With HSE, we obtain for a neutral sodium-on-lithium antisite defect in NaLiSiH<sub>6</sub> [P312] (72-atom supercell) a computed widest gap near the Fermi level of 3.364 eV and a computed gap between filled and empty levels of 3.364 eV.